Computed values

HSE06 on r2SCAN geometries run on amorphous InGaZnO4 of low density (4.75 g/cm³), Zn atom (bonded to 4 O and 1 H; to 4 O without the defect; 2.15 Å from the defect) at an O vacancy holding one H (charge -1; as H on metal; the missing O was bonded to 3 In; nearest metals In at 1.6 Å, In at 1.9 Å, In at 2.1 Å, Zn at 3.0 Å and Zn at 3.3 Å) (remark: such values missed their lab check; a learned potential made the glass; it may ionize in a larger cell; metals trap two of the electrons, and in HSE06 such forms are almost never as stable as charge +1) finished: ⁶⁷Zn quadrupole coupling constant (C_Q) = -18.7 MHz